Simulation summary

According to HSE06+D3, monoclinic RhTeBr (C2/m, #12) has a calculated band gap of 1.5 eV.
According to HSE06, Ti2TaGe6 (C222) has a calculated band gap of 0.0 eV.
At the PBEsol level, cubic Cr4VNb (F-43m, #216) shows a calculated band gap of 0.0 eV.
According to HSE06, the (11-20) surface plane of trigonal VZnInF6 (P312, #149) (slab thickness = 10.7 Å) has a calculated band gap of 3.2 eV.
According to HSE06, the (110) surface plane of cubic PtRuP (F-43m, #216) (slab thickness = 3.9 Å) has a calculated band gap of 0.0 eV.
At the revM11 level, Li3Ta2NbCo3Al3 (Imm2) (remark: doubtful: the step to a band edge, which was taken from another method's bands, may not hold here) shows a calculated band gap of 5.8 eV.
At the HSE06 level, the (001) surface plane of monoclinic AuNiY (P2_1/c, #14) (slab thickness = 13.7 Å) shows a calculated band gap of 0.0 eV.
At the HSE12s level, tetragonal Cu7Ag3 (P4/mmm, #123) shows a calculated band gap of 0.0 eV.